DFT results

monoclinic InSc$_3$Sr$_2$O$_8$ [Cm, #8] by DFT-HSE06 (remark: doubtful: it includes the strain energy of another functional's geometry) -> enthalpy of mixing ΔH$_{mix}$ from the Cmcm end members SrSc$_2$O$_4$ and SrIn$_2$O$_4$ 7.728 meV/atom